DFT results

formula; symmetry; case; functional; remark; result
NaCl (sodium chloride); Fm-3m; [110] tensile deformation with full transverse and shear relaxation; DFT (r2SCAN); "not checked against measurements; approximate; only a few wavevectors were tested"; "Cauchy stress at the first lattice instability (soft-phonon type) 5.22 GPa; tensile engineering strain at first instability 21.0 %"
HfN (hafnium nitride); Fm-3m; [110] tensile deformation with full transverse and shear relaxation; DFT (r2SCAN); "not checked against measurements; approximate; only a few wavevectors were tested"; "Cauchy stress at the first lattice instability (soft-phonon type) 44.6 GPa; tensile engineering strain at first instability 19.9 %"
BaSnO3; Pm-3m; cubic perovskite structure, in tension along [100], other stresses relaxed; DFT (r2SCAN); "not checked against measurements; approximate; only a few wavevectors were tested"; "Cauchy stress at the first lattice instability (soft-phonon type) 9.77 GPa; tensile engineering strain at first instability 5.0 %"
RuSi (ruthenium monosilicide); Pm-3m; under equibiaxial tensile strain in the (111) plane, relaxed along the normal; DFT (r2SCAN); "not checked against measurements; approximate; only a few wavevectors were tested"; "Cauchy stress at the first lattice instability (soft-phonon type) 18.6 GPa; equibiaxial engineering strain at the onset of instability 5.8 %"